| formula | symmetry | method | result |
|---|---|---|---|
| triclinic C$_{22}$H$_{22}$CoN$_{4}$O$_{6}$ | No. 2 | r2SCAN+rVV10 | distance between the nearest hydrogen and oxygen atoms 0.98 Å; distance between the nearest hydrogen and carbon atoms 1.08 Å; distance between the nearest carbon and oxygen atoms 1.26 Å; distance between the nearest nitrogen and carbon atoms 1.30 Å; d$_{NN}$(C–C) 1.38 Å; distance between the nearest cobalt and oxygen atoms 2.05 Å |
| triclinic BaSrAmHfO$_{6}$ | No. 2 | r²SCAN | cell volume per atom 15.2 Å3/atom |
| orthorhombic Cu$_{2}$GeTe$_{2}$Se | No. 44 | r2SCAN+rVV10 | abs(C$_{Q}$) for Ge 30.7 MHz; highest NQR transition frequency for Ge 4.75 MHz; electric field gradient V$_{zz}$ at Te 43.6 ×10²¹ V/m²; tellurium electric field gradient (EFG) asymmetry parameter 0.03; electric field gradient V$_{zz}$ at Se 27.5 ×10²¹ V/m²; selenium electric field gradient (EFG) asymmetry parameter 0.74 |
| tetragonal Ca$_{2}$BrClF$_{2}$ | No. 99 | HSE | calculated bandgap energy 6.79 eV |
| Zr8NbBi2 | C2/m | r²SCAN | intensity reflection coefficient at 450 nm 52 %; intensity reflection coefficient at 550 nm 54 %; intensity reflection coefficient at 633 nm 58 %; intensity reflection coefficient at 650 nm 58 % |
| tetragonal Ca$_{8}$Bi$_{4}$H$_{2}$O | No. 139 | r2SCAN+rVV10 | n(Bi 6s) per atom summed over filled states 1.8; centre of gravity of the occupied Bi 6s states with respect to the top of the valence band -10.19 eV; n(Bi 6p) per atom summed over filled states 4.9; centre of gravity of the occupied Bi 6p states with respect to the top of the valence band -1.57 eV; n(O 2p) per atom summed over filled states 5.4; centre of gravity of the occupied O 2p states with respect to the top of the valence band -4.00 eV |
| triclinic C$_{12}$H$_{11}$IN$_{2}$O | No. 2 | r2SCAN+rVV10 | distance between the nearest carbon and hydrogen atoms 1.08 Å; distance between the nearest carbon and oxygen atoms 1.23 Å; distance between the nearest carbon and nitrogen atoms 1.32 Å; d$_{NN}$(C–C) 1.37 Å; distance between the nearest carbon and iodine atoms 2.10 Å |
| tetragonal Ta$_{5}$W$_{4}$Pt | No. 123 | r²SCAN | (ρλ)_max (worst transport axis) 20.0 ×10⁻¹⁶ Ω m² |